Computed values

Ruddlesden-Popper Ba3Sn2O7, stress-free, space group I4/mmm, the ideal Ruddlesden-Popper cell's axes a ≤ b by r2SCAN+rVV10 (remark: not checked against measurements) => mean bond angle at the anions that join octahedra 179.0 degrees
(10-10) surface of β-Si<sub>3</sub>N<sub>4</sub> covered by 4.5 NH<sub>2</sub> and 4.5 NH per nm², reaction NH2* + H2S → SH* + NH3 (surface group's replacement), 1.32 nm² surface cell by HSE06-D3(BJ)//r2SCAN+rVV10 (remark: not checked against measurements) => activation barrier (from an intermediate) 0.99 eV, transition-state energy (relative to the separated reactants) 0.40 eV, reverse barrier (from the adsorbed products) 0.74 eV, overall barrier (largest rise from any state to a later one, desorption included) 0.99 eV
diamond cubic silicon, interstitial Si, charge +1, spin 1/2, about C3v symmetry, nucleus: Si with 6 Si at 2.41 to 2.53 Å, part of the defect and with the most spin by DD-PBE0 on HSE06 geometries (remark: this charge is never the stable one) => net spin on the atom (in its Voronoi cell) 0.217 electrons
a-Al<sub>2</sub>O<sub>3</sub>/a-InGaZn<sub>4</sub>O<sub>7</sub> interface with a nearby oxygen vacancy, 0.4 Å into the amorphous Al2O3 from interface 2, total charge +1, reaction: H in the O vacancy → the vacancy + H on a nearby anion by HSE06 (remark: one path at one site in one model; not checked against measurements) => forward barrier 1.29 eV, reverse barrier 0.75 eV, reaction energy (final less initial state) 0.54 eV